R-type 2L-WSe2 in a sliding-induced stacking transition from AbA BcB to AbA CaC, compressive normal stress of 1 GPa across the layers, letters run bottom to top, capital letters denote anions by DFT (LDA) (remark: not checked against measurements) → lattice constant (fixed at the monolayer value) 3.252 Å, shift in the vacuum electrostatic potential step, Δ(V_above − V_below) 164.9 mV, switchable 2D polarization (half the absolute change in out-of-plane dipole moment per unit area) 0.730 pC/m, interlayer sliding barrier 26.36 meV per unit cell, sliding barrier per area ΔE/A 2.877 meV/Å², maximum lateral force per unit area during interlayer sliding 780 MPa
bilayer of WSSe (Se-W-S from the bottom) on MoSSe (S-Mo-Se from the bottom) sliding from AbA BaB to AbA CbC stacking, anion positions in capital letters, lowest plane first, strained to remove the lattice mismatch by rev-vdW-DF2 (remark: not checked against measurements) → lattice parameter a 3.231 Å, shift in the vacuum electrostatic potential step, Δ(V_above − V_below) -4.2 mV, switchable 2D polarization (half the absolute change in out-of-plane dipole moment per unit area) 0.019 pC/m
stack of MoSe2, WSe2 and WSe2 (bottom to top) in AbA BcB AbA stacking, anion positions in capital letters, lowest plane first, strained to remove the lattice mismatch by optB86b-vdW (remark: not checked against measurements) → lattice parameter a 3.295 Å, interlayer binding energy per interface 24.74 meV/Å², Δφ (electrostatic potential in vacuum, above minus below) 39.6 mV, vertical 2D polarization (up is positive) 0.351 pC/m
vertical heterostructure of WS2, MoS2 and WS2 monolayers stacked AbA BaB AbA from the bottom up, anion positions in capital letters, lowest plane first, strained to remove the lattice mismatch by DFT (LDA) (remark: not checked against measurements) → lattice parameter a 3.127 Å, Δφ (electrostatic potential in vacuum, above minus below) 0.0 mV, vertical 2D polarization (up is positive) 0.000 pC/m
6-layer stack of InSe in AbbA BccB CaaC AbbA BccB CaaC stacking, registry given bottom first, anions in caps by r2SCAN+rVV10 → lattice constant (fixed at the monolayer value) 4.005 Å
a parallel bilayer of H-MoTe2 sliding from AbA BcB to AbA CaC stacking, at -2% biaxial strain, sites lettered from the bottom, anions in capitals by rev-vdW-DF2 (remark: not checked against measurements) → lattice constant (fixed at the monolayer value under this strain) 3.452 Å, shift in the vacuum electrostatic potential step, Δ(V_above − V_below) 94.0 mV, switchable 2D polarization (half the absolute change in out-of-plane dipole moment per unit area) 0.416 pC/m, monolayer 2D elastic constant C11 103.8 N/m, monolayer 2D elastic constant C12 21.6 N/m
a 4-layer stack of BN in Ab Ca Ab Ba stacking, sites lettered from the bottom, anions in capitals by DFT (LDA) (remark: not checked against measurements) → lattice constant (fixed at the monolayer value) 2.489 Å, Δφ (electrostatic potential in vacuum, above minus below) -1.2 mV, vertical 2D polarization (up is positive) -0.011 pC/m
7L-WS2 in the AbA/BcB/CaC/AbA/BcB/CaC/AbA stacking configuration, registry given bottom first, anions in caps by DFT (LDA) (remark: not checked against measurements) → lattice constant (fixed at the monolayer value) 3.131 Å, Δφ (electrostatic potential in vacuum, above minus below) -475.1 mV, vertical 2D polarization (up is positive) -4.207 pC/m
stack of α-In2Se3-type In2S3 (fourfold side down), α-In2Se3-type In2S3 (fourfold side down) and α-In2Se3-type In2S3 (fourfold side up) (bottom to top) in AbBcA BaAcB AcBbA stacking, registry given bottom first, anions in caps by DFT (LDA) (remark: not checked against measurements) → lattice constant (fixed at the monolayer value) 3.824 Å
4-layer MoSe2 with AbA BcB AbA BcB stacking, registry given bottom first, anions in caps by DFT (LDA) (remark: not checked against measurements) → lattice constant (fixed at the monolayer value) 3.244 Å, Δφ (electrostatic potential in vacuum, above minus below) -70.2 mV, vertical 2D polarization (up is positive) -0.622 pC/m
5-layer stack of MoS2 in AbA BcB CaC AcA BaB stacking, registry given bottom first, anions in caps by r2SCAN+rVV10 → lattice constant (fixed at the monolayer value) 3.171 Å
a 3-layer stack of GaSe in AbbA BaaB AbbA stacking, sites lettered from the bottom, anions in capitals by optB86b-vdW (remark: not checked against measurements) → lattice constant (fixed at the monolayer value) 3.773 Å, interlayer binding energy per interface 18.56 meV/Å², Δφ (electrostatic potential in vacuum, above minus below) 0.0 mV, vertical 2D polarization (up is positive) 0.000 pC/m
an antiparallel bilayer of PtS2 sliding from AbC AcB to AbC BaC stacking, at +4% biaxial strain, sites lettered from the bottom, anions in capitals by rev-vdW-DF2 (remark: not checked against measurements) → lattice constant (fixed at the monolayer value under this strain) 3.688 Å, shift in the vacuum electrostatic potential step, Δ(V_above − V_below) -199.3 mV, switchable 2D polarization (half the absolute change in out-of-plane dipole moment per unit area) 0.882 pC/m, monolayer 2D elastic constant C11 75.8 N/m, monolayer 2D elastic constant C12 12.5 N/m
a stack of α-In2Se3 (fourfold side down), α-In2Se3 (fourfold side down) and α-In2Se3 (fourfold side up) (bottom to top) in AbBcA BcCaB CbAaC stacking, sites lettered from the bottom, anions in capitals by optB86b-vdW (remark: not checked against measurements) → lattice constant (fixed at the monolayer value) 4.047 Å
antiparallel bilayer of H-WTe2 on H-MoTe2 sliding from AbA BaB to AbA CbC stacking, anion positions in capital letters, lowest plane first, strained to remove the lattice mismatch by r2SCAN+rVV10 (remark: not checked against measurements) → lattice parameter a 3.538 Å, biaxial strain of the H-MoTe2 layer 0.06 %, biaxial strain of the H-WTe2 layer -0.06 %, shift in the vacuum electrostatic potential step, Δ(V_above − V_below) -2.2 mV, switchable 2D polarization (half the absolute change in out-of-plane dipole moment per unit area) 0.010 pC/m, interlayer binding energy for AbA BaB stacking 22.33 meV/Å²
parallel SnSe2-on-ZrSe2 bilayer undergoing a sliding-induced stacking transition from AbC AbC to AbC BcA, anion positions in capital letters, lowest plane first, strained to remove the lattice mismatch by DFT (LDA) (remark: not checked against measurements) → lattice parameter a 3.740 Å, shift in the vacuum electrostatic potential step, Δ(V_above − V_below) -75.8 mV, switchable 2D polarization (half the absolute change in out-of-plane dipole moment per unit area) 0.336 pC/m, sliding barrier (out of AbC AbC stacking) 36.35 meV per unit cell, sliding barrier per area (out of AbC AbC stacking) 3.000 meV/Å², sliding barrier (out of AbC BcA stacking) 3.70 meV per unit cell
CuInP2S6-type monolayer CuInP2S6, with +1% strain applied biaxially, initialized polar and then relaxed, upward dipole by r2SCAN+rVV10 (remark: not checked against measurements) → lattice parameter a 6.147 Å, thickness between the outermost atomic planes 3.34 Å, vertical 2D polarization (up is positive) 4.330 pC/m, V(top vacuum) − V(bottom vacuum) 0.489 V, mean in-plane 2D stress (positive if tensile) 0.94 N/m
a stack of α-In2Se3-type Ga2Se3 (fourfold side down), α-In2Se3-type Ga2Se3 (fourfold side down) and α-In2Se3-type Ga2Se3 (fourfold side up) (bottom to top) in AbBcA BaAcB AcBbA stacking, sites lettered from the bottom, anions in capitals by DFT (LDA) (remark: not checked against measurements) → lattice constant (fixed at the monolayer value) 3.736 Å